Calculated properties

Compound  System  Theory  Remark  Result
splitting of an acac ligand from adsorbed Ru(acac)3, giving adsorbed Ru(acac)2 and co-adsorbed acac, on the ruthenium (0001) surface precovered with 5.0 CH3 per square nanometre  1.59 nm² cell, acac: acetylacetonate  harmonic transition-state theory on RPBE//rev-vdW-DF2  the barrier may be too high, as the path starts above the reactants' lowest state; a lower path may have been missed; may be too fast, as any rise to the separated fragments isn't counted; the reactant is unbound in this method, so this means little  log10 of the forward rate constant in s⁻¹ at 200 °C -5.5; log10 of the forward rate constant in s⁻¹ at 300 °C -1.9; log10 of the forward rate constant in s⁻¹ at 400 °C 0.6
reaction Ir(C2H4)2(acac)* + H* → Ir(C2H4)2* + Hacac* on Ir(211) precovered with 5.5 H per nm²  1.82 nm² cell, Hacac: acetylacetone (enol), acac: acetylacetonate  harmonic transition-state theory on RPBE//rev-vdW-DF2  the barrier may be too low, as DFT didn't follow the whole path; DFT didn't follow the whole path; may be too fast, as any rise to the separated fragments isn't counted  lg(kf/s⁻¹) at 200 °C, site-normalised, unit coverages 5.0; lg(kf/s⁻¹) at 300 °C, site-normalised, unit coverages 6.5; lg(kf/s⁻¹) at 400 °C, site-normalised, unit coverages 7.6
reaction Hf(N(CH3)2)4(NH2)* → Hf(N(CH3)2)3(NH2)* + N(CH3)2* on Hf/N-terminated HfN(100)  -  harmonic transition-state theory on RPBE//rev-vdW-DF2  -  log10 of the forward rate constant in s⁻¹ at 200 °C 8.1; log10 of the forward rate constant in s⁻¹ at 300 °C 9.1; log10 of the forward rate constant in s⁻¹ at 400 °C 9.7; log₁₀(k_−1/s⁻¹), reverse step, per site with θ = 1 for each reacting adsorbate, T = 300 °C -1.6
splitting of surface-bound CH2CHCH2 into surface-bound CH2CHCH and one hydrogen adatom on the nickel/silicon-terminated (010) face of NiSi (b the shortest axis, c the longest)  -  harmonic transition-state theory on optB88-vdW//rev-vdW-DF2  the same calculation in rev-vdW-DF2 missed its lab check on barriers  log10 of the forward rate constant in s⁻¹ at 200 °C 5.9; log10 of the forward rate constant in s⁻¹ at 300 °C 7.2; log10 of the forward rate constant in s⁻¹ at 400 °C 8.0; log₁₀(k_−1/s⁻¹), reverse step, per site with θ = 1 for each reacting adsorbate, T = 300 °C 7.2